Task: estimate the r2SCAN-D4//PBE0-D3(BJ) result for the gas-phase reaction cyclo[CH(CH(CH3)2)CH2CH2CH(CH3)CH2CH2] → cyclo[C(CH3)CH2CH2CH(CH(CH3)2)CH2CH] + H2 (remark: not checked against measurements).
Answer: ΔH_298K of reaction 104.1 kJ/mol